AlGa4PAs4 in R3m, ε_biax = -2.25% in the (0001) plane by HSE06 hybrid DFT → volume 21.6 Å³ per atom